Calculated properties

Task: estimate the DFT (r2SCAN) result for NiAs-type scandium monotelluride (ε_[1$\bar{1}$00] = -2%, uniaxial).
Answer: min. optical phonon freq. at Γ (imag. as negative) 119.2 1/cm